First-principles data

La<sub>2</sub>Mg<sub>3</sub>N<sub>4</sub> (No. 14) by r2SCAN meta-GGA → ΔH<sub>f</sub> -1.10 eV per atom
Nb<sub>2</sub>SiO<sub>5</sub> (No. 2) by r2SCAN meta-GGA → ΔH<sub>f</sub> -2.73 eV per atom